Computed values

ordered W<sub>0.75</sub>Mo<sub>0.25</sub>Se<sub>2</sub> (Pm, no. 6) / PBE+D3(BJ) / volume 20.3 A^3/atom